PBE run on Ni3W2Si(10-10) surface (P63/mmc), 8.2 Å thick film finished: workfunction = 4.73 eV
LDA run on HfSeTe (P3m1), freestanding sheet, 3-layer (remark: doubtful) finished: workfunction = 5.13 eV
optB86b-vdW run on FeNi, (110)-oriented film, thickness ≈ 9 Å, indexed as {100} in the underlying cubic cell, Ru substituted for the outermost Fe finished: workfunction = 5.05 eV
r2SCAN run on ZnNa2(101) surface (I4/mcm), 11.2 Å thick film finished: workfunction = 2.69 eV
PBEsol run on Ni (Fm-3m), (110) surface, 7.3 Å film finished: workfunction = 4.58 eV [lab value: work function 5.04 eV (fcc, single crystal, (110) face, photoemission)]
PBE run on MoGeSi(110) surface (I4mm), 11.6 Å thick film finished: workfunction = 4.19 eV
r2SCAN run on SnNiAu(001) surface (I4/mmm), 6.3 Å thick film finished: workfunction = 4.56 eV
PBEsol run on CoGe, (100)-oriented film, t ≈ 11 Å, outermost Co atoms replaced with Pt finished: workfunction = 5.17 eV